First-principles data

A substitutional Se impurity at the O site (Se_O) in bixbyite indium oxide (charge state +4, Se relaxed off-center, resembling an interstitial–vacancy pair) was studied in PBEsol, where its on-site force constant of Se (softest direction) equals 8.1 eV/Å², its on-site force constant of Se (intermediate direction) equals 21.7 eV/Å² and its on-site force constant of Se (stiffest direction) equals 26.6 eV/Å².